First-principles data

Crystal	Space group	Case	Functional	Interatomic distance for the most elongated Mo–Mo neighbor pair under 12.5% tensile strain [Å]	Interatomic distance for the most elongated Mo–Mo neighbor pair under 13.8% tensile strain [Å]	Interatomic distance for the most elongated Mo–Mo neighbor pair under 15% tensile strain [Å]
Mo	Im-3m	ordered alloy with Be on 1 of 16 Mo sites, neutral Mo15Be cell of symmetry Pm-3m, in tension along [100], other stresses relaxed	DFT (r2SCAN)	3.528	3.568	3.572